Computed values

[HSE06 on r2SCAN geometries] amorphous In-Ga oxide (In:Ga = 1:5), Ga atom (bonded to 5 O; 3.45 Å from the defect) at interstitial H (charge -1; as H on metal; nearest metals Ga at 1.5 Å, Ga at 2.6 Å, Ga at 2.7 Å, In at 2.8 Å and Ga at 3.1 Å) (remark: such values missed their lab check; a learned potential made the glass; usually not the lowest form at this charge; includes a lasting rearrangement of the glass; the sign means little, as η is near 1): ⁷¹Ga quadrupole coupling constant (C_Q) = 17.1 MHz
[HSE06] rhombohedral LaAlO3 (R-3c), Ta on Al's site: max. stable charge state q = 2 e, lowest stable defect charge state = 0.00 e
[RPBE on r2SCAN geometries] ditantalum carbide (Ta₂C) (P3̄m1), Pt diffusing by the vacancy mechanism, Ta-site substitutional–vacancy pair, vacancy also on the Ta site (remark: not checked against measurements; activation energies built on it missed their lab check): migration barrier within the (001) plane = 2.92 eV, upper bound on the barrier to 3D long-range migration, E_m = 5.19 eV, peak energy of the highest impurity–vacancy exchange step, measured from the most strongly bound impurity–vacancy pair = 1.84 eV
[HSE06 on r2SCAN+rVV10 geometries] polar Pca2₁ Hf₀.₅Zr₀.₅O₂ containing Ca on 6.25% of cation sites together with compensating O-site vacancies on 3.12% of O sites, lattice-matched to the polar phase's (111) plane under -2% biaxial strain, own minimum-energy orientation, cation disorder from a single Hf₁₅Zr₁₅Ca₂O₆₂ SQS (remark: not checked against measurements): calculated E_g (counting any defect levels) = 5.12 eV
[HSE06] interstitial-type Ga defect near the boundary of non-crystalline Al₂O₃ on non-crystalline InGa₃Zn₂O₈, 6.8 Å into the amorphous InGa3Zn2O8 from interface 1, bonded to 4 O at charge +3, bonded to 1 In + 3 O at charge +1 (remark: one site in one model; this method missed its lab check): isotropic part of the 69Ga hyperfine tensor at the atom with the largest spin, charge state +2 = 1176.0 MHz
[DD-PBE0 on HSE06 geometries] aluminium nitride (AlN), Sc-vacancy pair (Sc_Al–V_N), charge -2, spin 1/2, about C1 symmetry, nucleus: Al with 3 N at 1.93 to 1.96 Å, 2.77 Å from the atom with the most spin (remark: the isotropic part lacks core polarization): ²⁷Al Fermi contact coupling A_iso = -23.3 MHz, b(²⁷Al) = (A_∥ − A_iso)/2 = 5.65 MHz
[RPBE//r2SCAN+rVV10] hydroxylated α-Al₂O₃(0001) slab carrying 15.3 bridging OH groups per square nanometre, reaction O-H* + Ti(C5Me5)(OMe)3 → O-Ti(C5Me5)(OMe)2* + MeOH (first ligand exchange), A_cell = 1.37 nm² (remark: r2SCAN+rVV10 missed its lab check on barriers; other bonds change too): back-reaction barrier from the surface-bound products = 0.91 eV
[RPBE//rev-vdW-DF2] HCHO(a) → HCO(a) + H(a) on Ru(0001) precovered with 0.6 p-cymene/nm², 1.59 nm² cell, cymene: p-cymene (remark: the clean surface's cell may differ in width): ΔE_a,app (covered − clean), with gas-phase reference states = 0.04 eV
[a mean-field microkinetic model on r2SCAN+rVV10//rev-vdW-DF2 (worse than guessing on published processes)] two-step iridium thermal ALD on an Ir(100) substrate with an Ir(hfacac)(CO)₂–B₂H₆ pulse sequence, doses: 10 Pa for 2 s then 100 Pa for 10 s, with 5 s purges, hfac: hexafluoroacetylacetonate (remark: this model missed its lab check; the model has no sink for the precursor's carbon, so any that stays limits growth; saturation is unsure, as dense layers rebuild the surface; no growth of Ir, with solid B2O3 favoured; that may be false, as this functional puts deposition too far uphill): net areal density of Ir atoms added per cycle at 100 °C = 0.00 atoms/nm²
[HISS] InGaZnO4 (P2/m), Li on Zn's site next to Si on Ga's site, with its cations ordered, net spin 1 μB at charge +1 and 0 μB at charge 0 (remark: such values missed their lab check): classical (Franck-Condon) emission energy for radiative electron capture at charge +1 = 1.48 eV, E_abs for hole photoemission to the valence band from q = +1 (vertical) = 2.56 eV
[rev-vdW-DF2] CH₂CH₂I adsorbed on Mo(110) already carrying 1.8 CH₂CHCHCH₂ adsorbates per square nanometre, slab cell with a surface area of 1.12 nm² (remark: this method missed its lab check on clean surfaces; an adsorbed state may be short-lived; the layer has a lower arrangement that the search missed): formation energy relative to CH₄(g), HI(g) and H₂(g) = 0.29 eV
[BEEF-vdW on rescaled rev-vdW-DF2 geometries] Ir in place of one Si atom 0.5 Å below the Si-terminated tetragonal MoSi2(112) surface (remark: the same calculation in rev-vdW-DF2 missed its lab check on pure metals; metastable, as a structure with a displaced host atom lies lower): substitutional formation energy E_form (Ir supplied by solid iridium, Si removed to solid silicon) = 0.34 eV, E_segr from a like site at 4.4 Å depth to this site (negative if exothermic) = -2.29 eV
[r2SCAN+rVV10] hydroxylated (101) face of α-cristobalite (SiO₂) bearing 4.9 Q³ silanols per nm², etch step (*NH)2(*O)SiF + H(g) → (*NH)2SiHF + *O• (H• breaking the Si-O back bond, from the Si side; NH in place of two of the site's O neighbours), A_cell = 1.63 nm²: ΔZPE for reactant adsorption = 0.03 eV, change in zero-point energy from the separated reactants to the product = 0.17 eV
[r2SCAN+rVV10] a Ga dangling bond (backed by three N) near the interface of SiO2 on the polar faces of Al0.25Ga0.75N, 0.6 Å into the Al0.25Ga0.75N from interface 1, the metal face, (0001), of Al0.25Ga0.75N against SiO2, total charge 0, reaction: among the atoms of Ga-H + HCl, a step that breaks Ga-O, Ga-H and Cl-H and forms Al-Cl and H-H (remark: one path at one site in one model; a more direct path may be much lower; an end point may not be fully relaxed; may include a change elsewhere in the stack; more than one step, with one saddle converged; not checked against measurements): energy of the transition state with respect to a lone neutral passivated site and a free HCl molecule = 0.49 eV
[r2SCAN+rVV10 on r2SCAN geometries] rearranged amorphous Si₃N₄ with F and NH, one impact of a neutral 25 eV Cl atom, incident along the surface normal, on a trajectory passing 1.77 Å from the H atom 0.7 Å above the top and 1.30 Å from the N atom at the top, substrate at 0 K (remark: not checked against measurements; a longer run might end differently; one trajectory, not a mean; a learned potential made the glass): post-impact energy change, relaxed slab holding the Cl plus departed species at rest, referenced to the pristine slab plus free projectile = -0.96 eV
[r2SCAN ΔSCF] amorphous phase of In-Ga-Zn-O with 2:1:3 cation stoichiometry, O atom (neighbours Zn at 1.99 Å (which has 4 O), Zn at 2.00 Å (4 O), In at 2.33 Å (6 O), In at 2.42 Å (6 O), In at 2.58 Å (6 O); 2.69 Å from the defect) at an O vacancy holding one H (charge -1; as H on metal; the missing O was bonded to 1 In and 3 Zn; nearest metals Zn at 2.0 Å, Zn at 2.2 Å, In at 2.2 Å, Zn at 2.4 Å and Zn at 3.2 Å) (remark: not checked against measurements; a learned potential made the glass; it may ionize in a larger cell; metals trap two of the electrons, and in HSE06 such forms are almost never as stable as charge +1; without the cell's charged background, about 0.2 eV higher per unit of positive charge): XPS chemical shift ΔE_b of the O 1s level relative to its mean in the defect-free film = -0.35 eV